[DFT (r2SCAN)] amorphous InGaZnO4, O atom (bonded to 2 In, 1 Ga and 1 Zn; 3.98 Å from the defect) at an O vacancy (charge 0; the missing O was bonded to 2 In, 1 Ga and 1 Zn; nearest metals In at 1.9 Å, Zn at 2.0 Å, Ga at 2.0 Å, In at 2.1 Å and Zn at 3.3 Å) (remark: such values missed their lab check; a learned potential made the glass): quadrupole coupling C_Q of ¹⁷O = -3.08 MHz, field-gradient asymmetry η = 0.61